At the LAK on r2SCAN geometries level, an In atom (bonded to 6 O; 2.62 Å from the defect) at interstitial H (charge -1; as H on metal; nearest metals Zn at 1.6 Å, In at 2.1 Å, In at 2.6 Å, In at 3.0 Å and In at 3.4 Å) in amorphous In-Ga-Zn oxide (In:Ga:Zn = 2:1:2) (remark: such values missed their lab check, which had only other elements; a learned potential made the glass; usually not the lowest form at this charge) shows a C_Q(¹¹⁵In) of 232 MHz.

According to DLPNO-CCSD(T)/CBS//B3LYP-D4 plus ωB97M-V/SMD solvation, the aqueous reaction HF + C6H10O3Si2 (SMILES O[Si](O)(O[SiH3])c1ccccc1) → SiH3(OH) + C6H7FO2Si (SMILES O[Si](O)(F)c1ccccc1) (undissociated solutes at 1 mol L⁻¹ in pure water, no explicit solvent molecules) (remark: checked against only a few measurements; the continuum hydrates HF too weakly) has a reaction free energy at 25 °C of -27.3 kJ mol⁻¹.

According to r2SCAN+rVV10 on rescaled rev-vdW-DF2 geometries, atomic F on the Mo/Si-terminated tetragonal MoSi2(110) surface (fluorine in the energetically favored site, area density 1.9 nm⁻²) (remark: the same calculation in rev-vdW-DF2 missed its lab check on pure metals) has an adsorption energy of F referenced to gaseous HF minus ½ H2, negative if exothermic of -1.10 eV.

According to r2SCAN ΔSCF, an O atom (bonded to 1 Si at 1.66 Å and 3 Mo at 2.20 to 2.33 Å; 3.7 Å from the defect's centre; 1.7 Å into the amorphous SiO2 from the electrode's outer plane) at interstitial C (0.3 Å outside the electrode's outer plane) in a stack of amorphous SiO2 between Mo(110) electrodes with 1.8 more O per nm² (remark: atoms' shifts narrowly missed their lab check; one small model of the interface; the stack has a lower, rebuilt form) has a change in the same atom's O 1s binding energy on introducing the defect of 0.75 eV.

At the r2SCAN+rVV10 level, the reaction GeCl2(g) + H* → GeHCl2* (insertion in a surface bond) at a surface Si atom on H-terminated Si(111) (1.15 nm² simulation cell) shows a ΔE_ZPE of the intrinsic activation barrier (adsorbed state → TS) of -0.02 eV, a ZPE(TS) − ZPE(separated reactants) of -0.02 eV, a ZPE shift of the initial-state adsorption energy (before reaction) of 0.00 eV and a change in the product's energy relative to the separated reactants on including ZPE of 0.04 eV.

At the PBEsol level, the Ca_i defect in theta-aluminium oxide (at the lowest point of the migration energy curve) (remark: not checked against measurements) shows a lowest principal value of the defect elastic dipole, q = +2, Fermi energy at the valence-band maximum (expansion positive) of 13.4 eV, an elastic dipole P_mid (intermediate eigenvalue, positive for outward expansion of the crystal), charge +2, EF = VBM of 16.6 eV and a highest principal component of the elastic dipole tensor, P_max (charge state +2, Fermi level at the valence band maximum, positive for expansion of the host) of 37.2 eV.

According to HSE06, the Al_Zr-N_O associate in monoclinic zirconium oxide [P2_1/c] (lowest-energy structure taken separately for each charge) (remark: the supercell may bias an open shell's anisotropy; not checked against measurements) has a hydrostatic strain-induced shift in formation energy for charge state q = +3 at ΔV/V = -1.5%, with EF at the valence band maximum of 11 meV, a hydrostatic strain-induced shift in formation energy for charge state q = +3 at ΔV/V = +1.5%, with EF at the valence band maximum of -72 meV, an E_form(ε_biax = -2%) − E_form(ε_biax = 0), (001) plane, q = +3, EF = EV of -77 meV, an E_form(ε_biax = +2%) − E_form(ε_biax = 0), (001) plane, q = +3, EF = EV of -167 meV, a formation energy relative to the unstrained crystal at -1% strain under [100] uniaxial stress, charge +3, Fermi energy at the valence band edge of -28 meV and a formation energy relative to the unstrained crystal at +1% strain under [100] uniaxial stress, charge +3, Fermi energy at the valence band edge of -2 meV.

According to r2SCAN+rVV10//rev-vdW-DF2, H abstraction from H2O* forming OH* and H* on Mo(110) functionalized with 2.3 acac per nm² (1.75 nm² cell, acac: acetylacetonate) (remark: the same calculation in rev-vdW-DF2 missed its lab check on clean surfaces' barriers; the layer rearranges into a lower form than its reference; the layer has a lower arrangement that the search missed; the barrier may be too high, as the path starts above the reactants' lowest state) has a reverse reaction barrier with respect to separately adsorbed products of 1.90 eV.

At the rev-vdW-DF2 level, the band of the symmetric Mo-O stretch of O bonded to Mo (one mode per cell) at the reacting site after the step Ge-H* + MoO2Cl2 → Ge-MoO2Cl* + HCl on Ge(111), with one H on each top Ge atom (1.2 nm² cell) (remark: the product may have lower forms) shows a band position (harmonic approximation) of 971 cm^-1.

At the r2SCAN ΔSCF on r2SCAN+rVV10 geometries level, a Si atom (in Cl2HSi; bonded to H and 2 Cl, and to O of the surface) of reacted SiHCl3 (split into Cl2HSi (on O) and Cl (on Zn)) on fluorinated wurtzite ZnO(10-10), with 11.9 F per nm² (coverage 0.75 per nm²) (remark: its lab check passed, but had no case like this; the surface is metastable, as it has a lower form; other products may be lower) shows a Si 2p3/2 BE (vs. E_vac of the adsorbate-free surface, one-point calibration to experiment) of 109.50 eV.

At the r²SCAN level, N on Si's site near the interface of SiO2 on Si(001) (model 2) (0.8 Å from interface 1 on the amorphous SiO2 side) (remark: one site in one model; shallow levels aren't counted; includes a wider rearrangement of the stack; its rebonding leaves an atom further out short of a bond; its depth differs with its charge) shows an equilibrium trap charge state with EF at Ev of Si of 1 e and a stable charge q with the Fermi energy at the bottom of the Si conduction band of -1 e.

According to RPBE, magnesium at the coincidence-lattice interface of molybdenum (110) with the tantalum-terminated (0001) face of WC-type TaN (one impurity atom per 1.05 nm², near-coincidence match of 15:14 surface cells, in-plane rotation 0.4°, misfit accommodated by straining TaN 1.4% and -0.7%) (remark: not checked against measurements; an idealized interface, with no sites tried inside the TaN) has an energy change on moving the solute from a substitutional site in bulk Mo to the most stable segregation site of -0.03 eV.

According to PW6B95-D3(BJ)//ωB97X-D3(BJ), the entrance-channel complex of the gas-phase Hf(OH)Cl3 + H2O → Hf(OH)2Cl2 + HCl protolysis (in the singlet electronic state) (remark: not checked against measurements) has an enthalpy change from the free reactants at 298 K of -61.5 kJ mol⁻¹.

According to r2SCAN+rVV10, a single Al adatom on W(110) under 3% of biaxial compression (remark: this method missed its lab check on metal adatoms) has an adsorption energy relative to the free atom (negative = bound) of -4.115 eV.

According to RPBE on r2SCAN+rVV10 geometries, a wurtzite Al0.67Sc0.33N(0001) capacitor with short-circuited Pt(111) electrodes (8 cation planes thick, ordered alloy with zigzag chains of the rarer cation, fcc Pt strained to fit the film, abrupt single-domain model, polarized from bottom to top, with one N vacancy in the outermost layer at the bottom interface, one per 55 Å², neutral cell) (remark: not checked against measurements) has an uncorrected energy cost of creating a vacancy, taking N2 at 0 K as the reference state of 0.57 eV.

According to HSE06, the Ti_Hf-H_i associate in HfSiO4 (hafnium(IV) silicate) [I4_1/amd] (lowest-energy structure taken separately for each charge) (remark: the pair may not be bound; the supercell may bias an open shell's anisotropy; not checked against measurements) has a strain derivative of the defect formation energy, dE_f/dε, for biaxial tension in the (001) plane, q = -2, EF at the VBM of 36 meV/%, a strain derivative of the defect formation energy for uniaxial stress along [100] (tensile strain positive), charge state -2, EF at the VBM, minimum over defect orientations of -9 meV/% and a maximum strain derivative of the defect formation energy over orientations, uniaxial tension along [100], charge state -2, Fermi level at the VBM of 43 meV/%.

According to r²SCAN, Si3Ge:Ga (P-4m2, [Ga] = 1.9×10²⁰ cm⁻³, 0.521% of Si sites) (chemically ordered alloy, supercell of neutral dopants, mm2 dopant site with 2 Si and 2 Ge nearest neighbors, lattice constants from undoped r2SCAN, SOC not included) (remark: the same calculation in HSE06 missed its lab check; another form is close in energy, and other methods may prefer it) has a computed dopant-induced band-gap change ΔEg between host-derived band edges of -0.032 eV.

At the HISS level, interstitial H near the a-Y2O3/a-SiO2 interface (3.8 Å from interface 1 in a-Y2O3, bonded to 1 O for q = +2 and to 3 Y for q = -1) (remark: one site in one model; its depth differs with its charge; the same calculation in HSE06 missed its lab check) shows a Fermi level above the amorphous Y2O3 VBM at which charge states +1 and -1 have equal formation energy of 3.70 eV.

According to r2SCAN+rVV10 on rescaled r2SCAN geometries, F trapped at a vacancy of C in MoC [P-6m2] (F next to 6 Mo and 8 C, including the vacancy's formation, F taken from HF with release of H2, removed C referred to the pure element) (remark: not checked against measurements) has an E_sol (no ZPE) of 2.00 eV and an impurity solution energy after r2SCAN zero-point correction of 1.95 eV.

According to HSE06 ΔSCF on r2SCAN+rVV10 geometries, a surface F atom (bonded to Hf; 0.4 Å below the adsorbate-free surface's top heavy atom) beside intact adsorbed N2H4 on F-terminated m-HfO2(-111) (18.3 F nm⁻²) (surface concentration Γ = 0.76 nm⁻²) (remark: its lab check passed, but had no case like this; the surface is metastable, as it has a lower form; a bond of the surface opens) has a F 1s BE (vs. E_vac of the adsorbate-free surface, one-point calibration to experiment) of 691.17 eV.

According to r2SCAN+rVV10, the band of the scissor of NH2 bonded to Si (4 modes per cell) at the reacting site before the step N-H* + HfCl4 → N-HfCl3* + HCl on amorphous Si3N4 with 4.3 NH2 and 4.3 NH per nm² (1.2 nm² cell) (remark: such values missed their lab check in r2SCAN+rVV10; one small patch, and a learned potential made the glass) has a harmonic vibrational frequency of the band's lowest mode of 1529 cm^-1, a harmonic wavenumber of the highest mode in the band of 1594 cm^-1, a band position in the harmonic approximation with the electric vector perpendicular to the surface of 1566 cm^-1 and an infrared absorption wavenumber (harmonic approx., in-plane field) of 1539 cm^-1.

At the r2SCAN+rVV10 level, a substrate-free Hf0.5Zr0.5O2 film 6 cation layers thick, cut parallel to the (001) plane of the tetragonal P42/nmc crystal (indices based on a 3.6 × 3.6 × 5.2 Å unit cell, alternating Hf/Zr layers, 1 substitution(s) of 2 Cl for one O per 26 Å² on each side) (remark: not checked against measurements; it may have no barrier to the lower form; only metastable) shows a surface energy (mean of both faces, relative to the crystal and free HCl and H2O at 0 K) of 1.4 J/m^2, an E_rel w.r.t. bulk monoclinic P21/c, HCl(g) and H2O(g) at 0 K of 467.4 meV per cation and a relative energy (vs. this slab's lowest-energy structure found) of 202 meV per cation.

According to ωB97M-V//ωB97X-D3(BJ), the reactant complex of the gas-phase ligand exchange Ti(N(CH3)2)4 + SiH2Cl2 → TiH(N(CH3)2)3 + SiHCl2N(CH3)2 (in the singlet electronic state) (remark: not checked against measurements) has an enthalpy change from the free reactants at 298 K of -64.1 kJ mol⁻¹.

At the rev-vdW-DF2 level, the band of the Si-O stretch of OH bonded to Si (the higher in wavenumber of 2 such; 3 modes per cell) on amorphous Si2N2O surface terminated with 1.7 NH2, 3.4 OH and 3.4 NH groups per nm² (slab model with a cell area of 1.2 nm²) (remark: such values missed their lab check in r2SCAN+rVV10; one small patch, and a learned potential made the glass) shows a harmonic band position averaged over modes with intensities as weights of 938 cm^-1.

At the PW6B95-D3(BJ)//ωB97X-D3(BJ) level, the Nb(CH2)(CH3)2Cl2 + H2O abstraction channel of the gas-phase Nb(CH3)3Cl2 + OH reaction (remark: the same calculation in ωB97M-V missed its lab check on transition metals' reaction enthalpies; a species has a lower, rearranged form) shows a 298 K reaction enthalpy of -86.8 kJ mol⁻¹.

At the r²SCAN level, near-interface O vacancy in HfSiO4/Si(001) (0.9 Å into the amorphous HfSiO4 from interface 1, the upper (001) face of Si against HfSiO4, total charge 0, reaction: Si-Si + H2 → Si-H + H-Si) (remark: one path at one site in one model; only H's modes are counted; not checked against measurements) shows a change in forward barrier height due to zero-point energy, for hydrogen of -0.023 eV, a ΔZPE of the forward barrier for D of -0.017 eV, a ZPVE correction to the reverse reaction barrier with H of -0.121 eV, a zero-point vibrational energy correction to the reverse activation barrier, deuterium isotope of -0.085 eV, a ZPE(final state) − ZPE(initial state), H isotope of 0.097 eV and a zero-point vibrational energy (ZPVE) correction to the energy of reaction, deuterium case of 0.069 eV.

At the HSE06 on r2SCAN geometries level, a Zn atom (bonded to 4 O at 1.93 to 2.00 Å) in amorphous gallium-zinc oxide (1:5 Ga:Zn) (no defects, quench #7) (remark: such values missed their lab check; a learned potential made the glass) shows a ⁶⁷Zn NMR quadrupolar coupling parameter C_Q of 21.5 MHz.

According to r²SCAN, C on S's site next to C on S's site in 2H-WS2 [P63/mmc] (2H polytype, at the measured lattice, charge 0, D3h symmetry, local vibrational mode: the 2nd highest of 5, shared by the defect's C and C) has a fraction of the mode's kinetic energy on one of the two C atoms of the defect of 0.48, a modal KE fraction on the other defect C of 0.48 and an inclination to the c axis of the motion of one atom of the defect's carbon pair of 0 °.

According to r2SCAN+rVV10, Na/Y co-doped zinc-blende ZnO (4.17% Na and 4.17% Y, as fractions of cation sites) (0 GPa, Zn44Na2Y2O48 quasirandom supercell, single configuration) (remark: not checked against measurements) has a ΔE relative to wurtzite of 34.0 meV per formula unit.

According to rev-vdW-DF2, surface-bound AlCl3 on aluminum-terminated NiAl(100) (remark: this method missed its lab check on binding energies) has an adsorption Gibbs free energy ΔG_ads(T, p) at T = 200 °C and p = 10 Pa, harmonic approximation of -1.49 eV, an adsorption Gibbs free energy ΔG_ads(T, p) at T = 300 °C and p = 10 Pa, harmonic approximation of -1.24 eV and an adsorption Gibbs free energy ΔG_ads(T, p) at T = 400 °C and p = 10 Pa, harmonic approximation of -1.00 eV.

According to r²SCAN, an In atom (bonded to 6 O; 3.88 Å from the defect) at an O vacancy (charge 0; the missing O was bonded to 1 In and 2 Ga; nearest metals In at 1.5 Å, Ga at 1.9 Å, In at 3.2 Å, Ga at 3.2 Å and Ga at 3.4 Å) in amorphous In-Ga oxide (In:Ga = 2:1) (remark: not checked against measurements; a learned potential made the glass; includes a lasting rearrangement of the glass; with the core hole its sign may differ) has an initial-state In 1s core-level binding energy shift relative to the In average in the defect-free film of -0.14 eV and an initial-state ΔBE(In 1s) vs. the same atom without the defect of -0.05 eV.

At the r²SCAN level, the V_Zn defect in ZnTe (zinc telluride) [F-43m] (total magnetic moment 0 μB for q = 0 and 1 μB for q = -1) (remark: the spin is unsure; one vibration describes it poorly; one charge would lose its carrier to a band; from an extrapolated curve; such values missed their lab check) shows a Huang–Rhys factor in charge state 0, starting from the geometry of charge state -1 of 44.